Task: estimate the SevenNet-l3i5+D3(BJ) (machine-learned potential) result for rhombohedral YInAlGaO6 (R3, rhombohedral).
Answer: atomic volume 11 A^3/atom